| formula | space group | system | functional | result |
|---|---|---|---|---|
| lutetium oxyhydride | Pnma, orthorhombic | - | r²SCAN | magnetic moment 0.00 Bohr magnetons per atom |
| Mg8Te7S | P-43m, cubic | - | r2SCAN+rVV10 | density 3.65 g/cm^3; decomposition energy (negative if stable) 25 meV atom⁻¹; cohesive energy 3.28 eV atom⁻¹ |
| Ti4Re2O | Fd-3m | - | r²SCAN | bulk elastic modulus 213 GPa |
| KZnAs | P6_3/mmc, hexagonal | - | r2SCAN+rVV10 | E_f -0.59 eV atom⁻¹ |
| La2Au | Pnma, orthorhombic | - | PBEsol | E_f -0.54 eV atom⁻¹ |
| BaSr2Ti2O7 | I4/mmm, tetragonal | (001) surface | r²SCAN | surface energy 0.73 J/m² |
| TaWGe | P-62m | - | r²SCAN | density 15.20 g/cm^3; decomposition energy (negative if stable) 66 meV atom⁻¹; cohesive energy 6.76 eV atom⁻¹; electronic DOS g(E_F) 0.28 per eV per atom |
| ZrTiSe4 | P2/m, monoclinic | - | r2SCAN+rVV10 | E_f -1.42 eV atom⁻¹ |
| Hf12N13 | R-3 | (10-11) surface | PBEsol | WF 2.91 eV |
| BaScHf3Ta2Sb3S18 | P321 | - | r²SCAN | magnetic moment 0.00 Bohr magnetons per atom |
| TiSi2O6 | I-42d, tetragonal | - | HSE06 | theoretical band-gap energy 6.21 eV |
| Hf3Pt3In2Sb | Imm2, orthorhombic | - | r²SCAN | magnetic moment 0.00 Bohr magnetons per atom |
| Ga9Sb2IO20F4 | C2/m | (010) surface | band alignment in G0W0 (on r2SCAN's bands) | IP (G0W0) 9.71 eV; depth of the G0W0 conduction band minimum below the vacuum level at the most stable surface 6.60 eV |
| Ir5Ge2B | I4/mcm | - | r²SCAN | E_f 0.14 eV atom⁻¹ |
| BaSrAl2Si2N6 | Pmc21 | - | HSE06 | E_f -1.27 eV atom⁻¹ |
| cryolite-type Na3CuF6 | - | - | r2SCAN+U | bulk elastic modulus 55 GPa |